LaHg2Tl (Fm-3m) by r2SCAN => B0 55 GPa
LaIn2BiSe4 (P2/m, no. 10) by PBEsol => B0 39 GPa
MgBeGe2P4 (I-4), on the lattice of MgBeSi2P4 by PET-OMat-S (machine-learned potential) => B0 90 GPa
TlGaF6 (R-3) by r2SCAN => B0 34 GPa
BaP2HfO6 (R-3, no. 148) by r2SCAN => B0 67 GPa
CsIH6 (R-3m, no. 166) by PET-MAD-S 1.6 (machine-learned potential) => B0 5 GPa
Nb7Mo (P4/mmm) by GFN1-xTB (tight binding) => B0 111 GPa
BaPdBi2 (Cmcm, no. 63) by PBEsol => B0 55 GPa
Cs2Au2HfSe4 (C222, no. 21), on the lattice of Cs2Ag2HfSe4 by PBEsol => B0 25 GPa
V2CrMn (Fm-3m, no. 225) by SOGGA11 => B0 199 GPa
LaEuMn2O6 (P4/mmm) by PET-OMat-S (machine-learned potential) => B0 159 GPa
Cu2GeSSe2 (Cmc2_1, no. 36) by PET-MAD-S 1.6 (machine-learned potential) => B0 66 GPa
ordered Ti1.5Zr0.5BiP (P-3m1, no. 164), P3m1 order with 4% unlike pairs by PET-OMat-S (machine-learned potential) => B0 101 GPa
Fe2Co9Pd (P3m1, no. 156) by EAM (force field) => B0 168 GPa
ScTaPt4Ga2 (P-6m2, no. 187) by MACE-MPA-0 (machine-learned potential) => B0 179 GPa
Cd3STe2 (Imm2) by WC => B0 49 GPa
TiW2Cu (P4mm, no. 99) by EAM (force field) (remark: doubtful: it relaxed to a cell whose proportions differ from the given one's by over 8%) => B0 185 GPa
Ca2LaPt2PdCd3 (Amm2) by PET-OMat-S (machine-learned potential) => B0 68 GPa
Ga4Al3P3Sb4 (R3m) by SevenNet-0 (machine-learned potential) => B0 47 GPa
Lu3PdNi2 (P4/mmm, no. 123), on the lattice of Sc3PdNi2 by PBEsol => B0 174 GPa
CaYCo2Ga (Imm2, no. 44) by r2SCAN => B0 86 GPa
LiGaC4N4 (P-43m, no. 215) by PET-OMAD-S+D3(BJ) (machine-learned potential) => B0 31 GPa
MnPtFe6 (P-6m2, no. 187) by MACE-MPA-0 (machine-learned potential) => B0 116 GPa
Ag4Au5Pd (P2/m, no. 10) by PBEsol => B0 155 GPa
MgPbSnTe3 (P3m1, no. 156) by PBEsol => B0 47 GPa
Au3Bi3Te5Se (Cm) by PBEsol (remark: doubtful: the cells may differ in a second way, such as a distortion that only some of them made, so their differences needn't come from the stated change) => B0 34 GPa
KLiTlSb (R3m, no. 160) by r2SCAN => B0 18 GPa
Ag2Mn2TiSe6 (P-31m, no. 162) by MACE-MPA-0 (machine-learned potential) => B0 53 GPa
YSc4Ru5 (P4/mmm, no. 123) by MACE-MPA-0 (machine-learned potential) => B0 131 GPa
Hf2Co (I4/mcm) by PET-OMat-S (machine-learned potential) => B0 133 GPa
IrCuO4 (I4_1md, no. 109) by PBEsol => B0 212 GPa
Ti4Fe (I4/m, no. 87) by EAM (force field) => B0 118 GPa